DFT results

Calculations on a Zn atom (bonded to 4 O at 1.96 to 2.06 Å) in a-InGaZnO4 (low density, 5.53 g/cc) (pristine, quenched model 6) with HSE06 on r2SCAN geometries (remark: such values missed their lab check; a learned potential made the glass) yield a quadrupole coupling C_Q of ⁶⁷Zn of 23.0 MHz.